Computed values

At the HISS+SOC level, La_Sr in Ti4SrO8 (space group R-3m) (1 in every 4 substituted) shows a DOS within ~0.4 eV of E_F of 0.123 states/eV per atom. At the DFT-HSE06 level, V_Ag (q = 0) in GaAg2SrGe (space group I4mm) (calculated in a cell of 25 atoms) shows a DOS within ~0.4 eV of E_F of 0.349 states/eV per atom. According to BLYP, Zn4Au3Ba2Ge (space group P-4m2) has a DOS within ~0.4 eV of E_F of 0.460 states/eV per atom. According to r2SCAN+rVV10, a neutral Al vacancy (9-fold site) in CoAl5 (space group I4/mcm) (24-atom cell) has a DOS within ~0.4 eV of E_F of 0.330 states/eV per atom. According to r2SCAN+D3(BJ), MoW3Ta2N6 (space group Cm) has a DOS within ~0.4 eV of E_F of 0.451 states/eV per atom. According to OFR2, Zn_Al in Al2IrO6 (space group P42/mnm) (1 in every 8 substituted) has a DOS within ~0.4 eV of E_F of 0.447 states/eV per atom. At the HSE12s level, Pb_Al in AlPd6Mo (space group P4/mmm) (1 in every 4 substituted) shows a DOS within ~0.4 eV of E_F of 0.305 states/eV per atom, a spin polarisation of the electronic states near the Fermi level of 43.07 %, a total spin magnetic moment of the cell of 7.411 μ_B and a largest atomic spin magnetic moment of 1.758 μ_B. At the DFT (LDA) level, ZnTi4N3 (space group P63/mmc) shows a DOS within ~0.4 eV of E_F of 0.490 states/eV per atom. According to DFT-r2SCAN, V_Mn (q = 0) in Mn6N (space group C2/m) (calculated in a cell of 28 atoms) (remark: doubtful) has a DOS within ~0.4 eV of E_F of 0.684 states/eV per atom, a spin polarisation of the electronic states near the Fermi level of 2.85 %, a total spin magnetic moment of the cell of 8.476 μ_B and a largest atomic spin magnetic moment of 2.767 μ_B. According to DFT (LDA), AgMgSe2O6 (space group C2/m) has a DOS within ~0.4 eV of E_F of 0.213 states/eV per atom. According to DFT-PBEsol, IrYO5 (space group C2/c) has a DOS within ~0.4 eV of E_F of 0.635 states/eV per atom. At the DFT-r2SCAN level, Pb_Sn in Sn2CuLa8 (space group P-1) (1 in every 6 substituted) shows a DOS within ~0.4 eV of E_F of 1.061 states/eV per atom. At the DFT-r2SCAN level, O_i (q = 0) in CuRhV6 (space group Pm-3) (calculated in a cell of 32 atoms) shows a DOS within ~0.4 eV of E_F of 0.971 states/eV per atom. According to optB88-vdW, V_Ge (q = 0) (site 2 of 7) in SnGe11 (space group Pmm2) (calculated in a cell of 24 atoms) has a DOS within ~0.4 eV of E_F of 0.209 states/eV per atom. At the r2SCAN+rVV10 level, Fe_Co in CuPdPtCo (space group P4mm) (1 in every 8 substituted) shows a DOS within ~0.4 eV of E_F of 0.639 states/eV per atom, a spin polarisation of the electronic states near the Fermi level of -48.66 %, a total spin magnetic moment of the cell of 22.35 μ_B and a largest atomic spin magnetic moment of 3.448 μ_B. According to SG4, O_i (q = 0) in Ti2HfC (space group Cmmm) (calculated in a cell of 36 atoms) has a DOS within ~0.4 eV of E_F of 0.786 states/eV per atom.